{"compound": "2H-MoTe2", "system": "Pd_{Mo} center", "method": "r2SCAN+rVV10", "distance from the Pd atom to its nearest neighbour, Te (charge +2) [Å]": 2.68, "displacement of the Pd atom from the lattice site (charge +2) [Å]": 0.27, "distance from the Pd atom to its nearest neighbour, Te (charge +1) [Å]": 2.68, "displacement of the Pd atom from the lattice site (charge +1) [Å]": 0.25}